First-principles data

Crystal & Case & Theory & Length of the breaking Ir-C bond in the transition state [Å] & abs(ν$_{imag}$) at the TS, rigid slab [cm^-1] & Total net Bader charge of the adsorbed species in the TS geometry [e] & ZPE correction to E$_{a}$,fwd [eV] \\
\hline
the reaction IrCp(CO)2* → IrCp(CO)* + CO* on Ir(111) precovered with 5.0 O per nm² & 1.61 nm² cell & rev-vdW-DF2 & 3.49 & 192 & -0.14 & -0.02 \\